Computed values

In4GaP3Sb2 (space group R3m, #160) (P = 8 GPa) was studied in DFT (r2SCAN), where its mean atomic volume equals 25.3 Å³/atom. TiMo2SiC4 (space group P3m1, #156) was studied in r²SCAN+SOC, where its mean atomic volume equals 12.3 Å³/atom.